Calculated properties

wurtzite InAs (P63mc), (11-20) surface, 6.4 Å film
functional: DFT-LDA
surface energy σ: 0.64 J/m^2
observed: InAs (F-43m): surface energy = 0.43 J/m² (single crystal, (110) face, indentation)